Simulation summary

Compound & Case & Theory & Remark & Work function φ [eV] \\
\hline
MoSSe & sheet & PBEsol & doubtful & 4.46 \\